Compound  Case  Functional  Remark  Result
reactant complex (RC) of the protolysis ScBr₃(g) + HI(g) → ScBr₂I(g) + HBr(g)  singlet state  ωB97M-V//ωB97X-D3(BJ)  not checked against measurements  relative enthalpy at 298 K (vs. separated reactants) -55.5 kJ/mol
reaction Ti(N(CH3)2)2(Cp)* → Ti(N(CH3)2)2* + (Cp)* on Al-terminated γ-TiAl(110)  -  harmonic transition-state theory on optB88-vdW//rev-vdW-DF2  the same calculation in rev-vdW-DF2 missed its lab check on barriers; the saddle has no imaginary mode on a rigid slab; DFT didn't follow the whole path  lg(k_fwd/s⁻¹) at 200 °C 0.4; lg(k_fwd/s⁻¹) at 300 °C 2.9; lg(k_fwd/s⁻¹) at 400 °C 4.7; log10 of the reverse rate constant in s⁻¹ at 300 °C, per site at unit coverages 5.3
CH2ICHO adsorbed on Ru(0001)  -  RPBE//rev-vdW-DF2  the same calculation in rev-vdW-DF2 missed its lab check; some starts fell apart, so it may be short-lived  adsorption energy ΔE_ads (exothermic negative) -0.59 eV; formation energy w.r.t. H₂O(g) + CH₄(g) + HI(g) + H₂(g) 2.84 eV
a-Si₃N₄ surface bearing 4.3 NH₂ groups and 4.3 NH groups per nm²  reaction N-H* + MoCl5 → N-MoCl4* + HCl at a full inhibitor layer of octylphosphonic acid (bound by OctPO3H2 + NH2* → PC8H18O3* + NH3; 4.3 per nm²), less one molecule per cell,, 1.16 nm² slab cell, gas phase at 10 Pa  transition-state theory on rev-vdW-DF2//r2SCAN+rVV10  not checked against measurements; a higher saddle may lie on the way; from a constrained structure, not a true saddle; its edge-sharing tetrahedra may be unusually reactive; one patch of a glass that a learned potential made; the reference layer relaxed to a lower form; the slab has a lower form; with estimated vibrations  log10 of the site-normalised net rate (s⁻¹) at 250 °C, parallel reactions not considered -32.1; log10 of the site-normalised net rate (s⁻¹) at 400 °C, parallel reactions not considered -25.4; log10 of the site-normalised net rate (s⁻¹) at 550 °C, parallel reactions not considered -21.1